First-principles data

body-centered cubic elemental tin by MS0 => near-Fermi-level density of states (DOS, window half-width ≈ 0.2 eV) 0.540 states/eV per atom, ⟨v_F⟩ 15.90 10⁵ m/s, energy relative to the diamond cubic phase 58.52 meV atom⁻¹
Hf2CoAl3 (space group Cmmm), on the lattice of Ti2CoAl3 by DFT-LDA => near-Fermi-level density of states (DOS, window half-width ≈ 0.2 eV) 0.687 states/eV per atom
IrPdGe (space group P4/nmm), +1% equibiaxial strain in (100) by DFT (PBEsol) => near-Fermi-level density of states (DOS, window half-width ≈ 0.2 eV) 0.692 states/eV per atom, energy difference ΔE with respect to the unstrained lattice 2.200 meV atom⁻¹, mean in-plane stress σ_∥ (positive = tensile) 2.307 GPa
PtNi2Si6 (space group I4/mmm) by DFT (PBEsol) => near-Fermi-level density of states (DOS, window half-width ≈ 0.2 eV) 0.306 states/eV per atom
DyLi2Pb (space group Fm-3m) by DFT-LDA => near-Fermi-level density of states (DOS, window half-width ≈ 0.2 eV) 2.281 states/eV per atom, ⟨v_F⟩ 1.000 10⁵ m/s, degree of spin polarisation around E_F -82.40 %, maximum local spin moment 5.082 μ_B
Ag2Si3 (space group P-3m1), lattice fixed to that of Pt2Si3 by MGGAC => near-Fermi-level density of states (DOS, window half-width ≈ 0.2 eV) 0.378 states/eV per atom
CrRu4 (space group I4/m) by WC => near-Fermi-level density of states (DOS, window half-width ≈ 0.2 eV) 1.226 states/eV per atom
SrC6 (space group Pm-3m) by r2SCAN meta-GGA (remark: doubtful) => near-Fermi-level density of states (DOS, window half-width ≈ 0.2 eV) 0.440 states/eV per atom
HCl (hydrogen chloride) (space group Fm-3m), P = 1.5 GPa by HSE06 hybrid DFT => near-Fermi-level density of states (DOS, window half-width ≈ 0.2 eV) 0.188 states/eV per atom, ⟨v_F⟩ 3.154 10⁵ m/s
W2MnPtNi2 (space group P4mm) by r2SCAN meta-GGA (remark: not the ground state) => near-Fermi-level density of states (DOS, window half-width ≈ 0.2 eV) 0.560 states/eV per atom, degree of spin polarisation around E_F 1.96 %, modulus of rigidity (Hill average) 89.59 GPa, polycrystalline Young's modulus (Hill) 238.9 GPa, elastic stiffness constant C11 455.6 GPa, elastic stiffness constant C12 113.9 GPa
CaCo2AsP (space group I4mm) by HISS => near-Fermi-level density of states (DOS, window half-width ≈ 0.2 eV) 0.259 states/eV per atom, degree of spin polarisation around E_F 12.53 %, maximum local spin moment 0.969 μ_B
NbW6Al (space group P4/mmm) by WC => near-Fermi-level density of states (DOS, window half-width ≈ 0.2 eV) 0.750 states/eV per atom